Computed values

When the gas-phase dissociative electron attachment e⁻ + PtI3 → PtI2 + I⁻ is calculated with CCSD(T)//ωB97X-D3(BJ) (remark: not checked against measurements), the thermochemical threshold energy at 0 K is -1.65 eV.
When the gas-phase DEA reaction GeO(OH) + e⁻ → Ge(OH) + O⁻ is calculated with B2GP-PLYP-D3(BJ)//ωB97X-D3(BJ) (remark: not checked against measurements), the thermochemical threshold energy at 0 K is 2.56 eV.
We ran ωB97M-V//ωB97X-D3(BJ) on the gas-phase DEA reaction GeH2Br2 + e⁻ → GeHBr2 + H⁻ (remark: not checked against measurements) and found that its thermochemical threshold energy at 0 K is 2.54 eV.
We ran ωB97M-V//ωB97X-D3(BJ) on the gas-phase ion-pair formation e⁻ + SiMe3(OCH2CF3) → SiMe3⁺ + OCH2CF3⁻ + e⁻ (remark: not checked against measurements) and found that its thermochemical threshold energy at 0 K is 8.80 eV.
When the electron-impact fragmentation of InCl2(AsH3) gas into the anion InCl2⁻ and the cation AsH3⁺ is calculated with r2SCAN-D4//ωB97X-D3(BJ) (remark: not checked against measurements), the thermochemical threshold energy at 0 K is 6.89 eV.
We ran PBE0-D3(BJ)//ωB97X-D3(BJ) on the gas-phase dissociative ionization e⁻ + Al(OiPr)2 → Al(OiPr)⁺ + OiPr + 2 e⁻ (remark: not checked against measurements) and found that its thermochemical threshold energy at 0 K is 11.21 eV.
When the gas-phase dissociative electron attachment e⁻ + BH(OH) → BH⁻ + OH is calculated with CCSD(T)//ωB97X-D3(BJ) (remark: not checked against measurements), the thermochemical threshold energy at 0 K is 5.34 eV.
We ran r2SCAN-D4//ωB97X-D3(BJ) on dissociative ionization of gas-phase WHF by electron impact to give WH⁺ + F + 2e⁻ (remark: not checked against measurements) and found that its thermochemical threshold energy at 0 K is 13.88 eV.
When loss of neutral PF3 on electron ionization of gas-phase Cu(PF3) to leave Cu⁺ and 2 free electrons is calculated with r2SCAN-D4//ωB97X-D3(BJ) (remark: not checked against measurements), the thermochemical threshold energy at 0 K is 8.96 eV.
When the gas-phase ion-pair formation e⁻ + SnMe2(OMe) → SnMe2⁺ + OCH3⁻ + e⁻ is calculated with ωB97M-V//ωB97X-D3(BJ) (remark: not checked against measurements), the thermochemical threshold energy at 0 K is 8.39 eV.
When the gas-phase reaction e + Ru(O2CH)2 → Ru(O2CH) + O2CH⁺ + 2e with rearrangement of the cation is calculated with B2GP-PLYP-D3(BJ)//ωB97X-D3(BJ) (remark: not checked against measurements), the thermochemical threshold energy at 0 K is 11.94 eV.
We ran r2SCAN-D4//ωB97X-D3(BJ) on the gas-phase dissociative ionization e⁻ + Si(nPr)Cl3 → SiCl3⁺ + nPr + 2 e⁻ (remark: not checked against measurements) and found that its thermochemical threshold energy at 0 K is 11.50 eV.
We ran r2SCAN-D4//ωB97X-D3(BJ) on the gas-phase dissociative electron attachment e⁻ + SiHMe2 → SiHMe + CH3⁻ (remark: not checked against measurements) and found that its thermochemical threshold energy at 0 K is 3.00 eV.
When the gas-phase DEA reaction RuOCl2 + e⁻ → RuOCl + Cl⁻ is calculated with ωB97M-V//ωB97X-D3(BJ) (remark: not checked against measurements; a ground state's spin is unsure), the thermochemical threshold energy at 0 K is -0.11 eV.
When the gas-phase dissociative electron attachment e⁻ + SiHFClBr → SiFClBr + H⁻ is calculated with CCSD(T)//ωB97X-D3(BJ) (remark: not checked against measurements), the thermochemical threshold energy at 0 K is 3.27 eV.
When the gas-phase DEA reaction SiF(OSiH3) + e⁻ → Si(OSiH3) + F⁻ is calculated with ωB97M-V//ωB97X-D3(BJ) (remark: not checked against measurements), the thermochemical threshold energy at 0 K is 3.28 eV.
We ran ωB97M-V//ωB97X-D3(BJ) on the gas-phase dissociative ionization e⁻ + CuCp(SMe2) → Cu(SMe2)⁺ + Cp + 2 e⁻ (remark: not checked against measurements) and found that its thermochemical threshold energy at 0 K is 8.96 eV.
We ran CCSD(T)//ωB97X-D3(BJ) on the gas-phase dissociative electron attachment e⁻ + Te(iPr)2 → Te(iPr)⁻ + iPr (remark: not checked against measurements) and found that its thermochemical threshold energy at 0 K is 0.31 eV.
We ran PBE0-D3(BJ)//ωB97X-D3(BJ) on the gas-phase ion-pair formation e⁻ + SnMe(OH) → Sn(OH)⁺ + CH3⁻ + e⁻ (remark: not checked against measurements) and found that its thermochemical threshold energy at 0 K is 9.22 eV.
When the gas-phase dissociative ionization e⁻ + La(OMe)3 → La(OMe)2⁺ + OCH3 + 2 e⁻ is calculated with B2GP-PLYP-D3(BJ)//ωB97X-D3(BJ) (remark: not checked against measurements), the thermochemical threshold energy at 0 K is 9.41 eV.
When the gas-phase DEA reaction GeCl(NH2) + e⁻ → Ge(NH2) + Cl⁻ is calculated with r2SCAN-D4//ωB97X-D3(BJ) (remark: not checked against measurements), the thermochemical threshold energy at 0 K is 0.63 eV.
We ran r2SCAN-D4//ωB97X-D3(BJ) on the gas-phase dissociative electron attachment e⁻ + AlH(NMe2) → AlH⁻ + NMe2 (remark: not checked against measurements) and found that its thermochemical threshold energy at 0 K is 2.20 eV.
When the dipolar dissociation (DD) channel e⁻ + WHF3 → H⁻ + [WF3]⁺ + e⁻ (gas phase) is calculated with PBE0-D3(BJ)//ωB97X-D3(BJ) (remark: not checked against measurements; a ground state's spin is unsure), the thermochemical threshold energy at 0 K is 10.68 eV.
We ran B2GP-PLYP-D3(BJ)//ωB97X-D3(BJ) on the gas-phase ion-pair formation e⁻ + Ge(O)Me2 → Ge(O)Me⁻ + CH3⁺ + e⁻ (remark: not checked against measurements) and found that its thermochemical threshold energy at 0 K is 10.56 eV.